Ca2Ir2GaSi (P4mm, #99) by HSE06 (remark: doubtful: it includes the strain energy of another functional's geometry) => formation energy -0.80 eV atom⁻¹